DFT results

tetragonal Sc₂Rh₄Cu₂B [I4/mmm, tetragonal], Ga-for-B substitution (Ga_B), 1 in 4
functional: PBEsol
near-Fermi-level density of states (DOS, window half-width ≈ 0.4 eV): 0.400 states/eV per atom